Computed values

* C:Hf0.5Zr0.5O2 in the non-polar Pbcn phase, 6.25% C on cation sites, σ = 0, single SQS configuration, Hf15Zr15C2O64: DFT (r2SCAN) (remark: not checked against measurements) calculated E_gap (counting any defect levels) 4.6 eV
* low-density a-InGaZnO4 (ρ = 4.75 g/cm³), O atom (bonded to 2 In and 1 Ga; to 2 In and 1 Zn without the defect; 2.35 Å from the defect) at an O vacancy holding one H (charge +1; as H on metal; the missing O was bonded to 2 In and 1 Ga; nearest metals Ga at 1.9 Å, In at 2.4 Å, In at 2.9 Å, Zn at 3.3 Å and Zn at 4.0 Å): DFT (r2SCAN) (remark: such values missed their lab check; a learned potential made the glass) C_Q (e²qQ/h) of ¹⁷O 5.79 MHz, asymmetry parameter η of the electric field gradient tensor 0.40
* free-standing 2H-WS2 monolayer with an adsorbed Zr atom: dielectric-dependent range-separated hybrid r2SCAN (remark: a charge is only barely stable) equilibrium charge state at midgap 1 e, most positive stable charge state 2 e, lowest stable charge state -1 e
* orthorhombic intermetallic LuNiSn4 (Cmmm, no. 65), crystal structure from r2SCAN, cell edges a, c, b in order of increasing length: DFT-PBEsol average carrier speed at the Fermi level 6.95 ×10⁵ m/s
* reaction Mo((CH3)3CN)2(N(CH3)2)2* → Mo((CH3)3CN)2(N(CH3)2)* + N(CH3)2* on Mo(110) precovered with 4.6 H per nm², lateral cell area: 1.75 nm²: rev-vdW-DF2 molybdenum-nitrogen distance in the activated complex (bond being broken) 2.79 Å, magnitude of the imaginary frequency at the transition state in the rigid-slab approximation 233 cm^-1, Bader charge on the adsorbate in the transition state (net) -1.63 e, ZPE difference between transition state and initial state -0.03 eV
* a-In-Zn-O (cation ratio In:Zn = 1:3), O atom (bonded to 3 In and 1 Zn at 2.06 to 2.25 Å), defect-free, melt-quenched sample 4: LAK on r2SCAN geometries (remark: such values missed their lab check; a learned potential made the glass) C_Q (e²qQ/h) of ¹⁷O 3.34 MHz
* gas-phase dissociative ionization e⁻ + B(vinyl)Cl2 → BCl2 + C2H3⁺ + 2 e⁻: B2GP-PLYP-D3(BJ)//ωB97X-D3(BJ) (remark: not checked against measurements) 0 K thermochemical limit for the reaction 13.54 eV
* single In impurity atom in fluorosilicate glass (FSG) (SiOF) with 7% F, defect charge +1, ensemble average over cells: DFT (r2SCAN) (remark: the glass is a bond-switching model) Bader charge of In at the transition state of migration 0.94 e, total magnetic moment at the transition state of migration 0 Bohr magnetons, dNN(In) at the migration transition state 2.52 Å, strain energy of the glass at the transition state of migration 0.81 eV
* CH3CO* → CH2CO* + H* on Ru(0001): optB88-vdW//rev-vdW-DF2 (remark: not checked against measurements) reaction energy at infinite separation of the adsorbed species -0.09 eV
* isolated neutral He–Hf diatomic system, energies in the center-of-mass system, collision at zero impact parameter, lowest state found: scalar-relativistic ωB97M-V (remark: not checked against measurements) minimum internuclear distance at a collision energy of 300 eV 0.4675 Å, minimum internuclear distance at a collision energy of 1000 eV 0.2951 Å, minimum internuclear distance at a collision energy of 3000 eV 0.1817 Å
* Zn and Si co-doped wurtzite AlN (8.33% and 8.33% of cation sites, respectively), (0001) thin film, in-plane biaxial strain +2%, one Al40Zn4Si4N48 quasirandom supercell, homogeneous ferroelectric switching along the path through the planar h-BN-like configuration: DFT (LDA) (remark: not checked against measurements) energy barrier for polarization reversal 281.7 meV per formula unit, energy difference between the reversed and initial states at fixed dopant positions 0.7 meV per formula unit, spontaneous polarization Ps (half the switched charge along c) 127.9 μC/cm2
* corundum (alumina), (V_Al + Si_Al) complex, most stable geometry for each charge state: hybrid DFT (HSE06) (remark: not checked against measurements) relaxation volume of the defect with charge -1, electron chemical potential at the VBM 0.0 Å^3, relaxation volume in charge state -1 with the Fermi level at the conduction band minimum -8.3 Å^3
* gaseous Al(CH3)2Cp, 10 Pa in 100 Pa of N2: unimolecular rate theory on ωB97M-V//PBE0-D3(BJ) (remark: this method missed its lab check on main-group rates) log₁₀ k_uni,tot (s⁻¹), upper bound for one-step decomposition at T = 100 °C -27.1, log₁₀ k_uni,tot (s⁻¹), upper bound for one-step decomposition at T = 200 °C -18.2, log₁₀ k_uni,tot (s⁻¹), upper bound for one-step decomposition at T = 300 °C -11.8, log₁₀ k_uni,tot (s⁻¹), upper bound for one-step decomposition at T = 400 °C -7.2, T at which k_uni,max = 0.01 s⁻¹ (upper bound, all one-step unimolecular decomposition channels) 565 °C
* amorphous phase of In-Ga-Zn-O with 1:3:6 cation stoichiometry, Ga atom (bonded to 4 O; 3.20 Å from the defect) at an O vacancy holding one H (charge +1; as H on metal; the missing O was bonded to 1 In, 2 Ga and 1 Zn; nearest metals Ga at 1.8 Å, Zn at 1.9 Å, In at 2.6 Å, Ga at 2.9 Å and Ga at 3.3 Å): LAK on r2SCAN geometries (remark: such values missed their lab check; a learned potential made the glass; includes a lasting rearrangement of the glass) C_Q (e²qQ/h) of ⁷¹Ga -20.4 MHz
* B2 MgAg (Pm-3m), r2SCAN structure: DFT (r2SCAN) product of bulk resistivity and electron mean free path, ρ₀λ, for constant mean free path 9.24 ×10⁻¹⁶ Ω m²
* zinc-blende Ge0.5Si0.5 (F-43m, no. 216), Hf_Si: hybrid DFT (HSE06) nearest-neighbor Hf-Ge distance (charge state +2) 2.59 Å, displacement of Hf from the lattice site in charge state +2 1.88 Å, nearest-neighbor Hf-Ge distance (charge state +1) 2.61 Å, displacement of Hf from the lattice site in charge state +1 2.00 Å, nearest-neighbor Hf-Ge distance (charge state 0) 2.54 Å, displacement of Hf from the lattice site in charge state 0 0.92 Å
* reaction Mo(N(CH3)2)2* → Mo(N(CH3)2)* + N(CH3)2* on Si-terminated hexagonal MoSi2(10-11): rev-vdW-DF2 (remark: this method missed its lab check; only an estimate, as no saddle converged) activation energy from the adsorbed reactant 0.43 eV
* aqueous [Ag(H2O)5]⁺ ion, TBPY-5 geometry, singlet spin state: ωB97M-V/SMD//B3LYP-D4 with no outer waters (remark: a structure keeps a stray imaginary mode) HOMO eigenvalue -9.679 eV, energy of the lowest unoccupied molecular orbital (which may be diffuse) 0.232 eV, continuum solvation free energy ΔG_solv -294.4 kJ mol⁻¹, molecular dipole moment referenced to the center of mass 1.98 D
* the aqueous oxidation of the Ge-Ge bond of GeH2(GeH3)-GeH3 (a cluster model of germanium) by H2O2 with F⁻, 3 further explicit waters, etchant at 1 mol/L, its parts already together, one-step oxidation: ωB97M-V/SMD//B3LYP-D4 (remark: this method missed its lab check; the change with temperature is unreliable; probably too high, as this functional overestimates saddles with a long O-O bond; ωB97M-V's barriers for Ge and SiGe are far above those from measured etch rates) free energy of activation ΔG_act (80 °C, max. rise from reactants or any prior minimum) 180.8 kJ mol⁻¹, log10 of the Eyring rate constant per bond (s⁻¹) at 80 °C and 1 M preassociated etchant -13.9
* electron-impact ion-pair formation from gas-phase GaH2(PH3) producing GaH2⁻ and PH3⁺: r2SCAN-D4//ωB97X-D3(BJ) (remark: not checked against measurements) 0 K thermochemical limit for the reaction 9.17 eV
* gas-phase C2F5Br fragmenting into C2F5 and atomic bromine, parent molecule: bromopentafluoroethane: CCSD(T)//ωB97X-D3(BJ) (remark: not checked against measurements) BDE at 0 K 2.91 eV
* c-boron nitride, Mo_i: DFT (r2SCAN) Bader charge of the Mo atom in charge state +3 1.65 e, Bader charge of the Mo atom in charge state +2 1.18 e, Bader charge of the Mo atom in charge state +1 0.99 e, Bader charge of the Mo atom in charge state 0 0.72 e, Bader charge of the Mo atom in charge state -2 0.79 e
* gaseous Ru(cod)(CO)2⁺, doublet, cation of: dicarbonyl(1,5-cyclooctadiene)ruthenium: ωB97X-D3(BJ) min. Ru-C distance (centre to ligand) 1.933 Å, longest centre–ligand distance r_max(Ru–C) 2.352 Å, ∠C–Ru–C 91 deg, C-Ru-cod angle 134 degrees
* gas-phase reaction SeH(NEt2) → SeH(NHEt) + C2H4: PBE0-D3(BJ) (remark: not checked against measurements) reaction enthalpy ΔHr at T = 298 K 95.0 kJ mol⁻¹, reaction entropy ΔSr (298 K, 1 bar) 170 J/(mol K)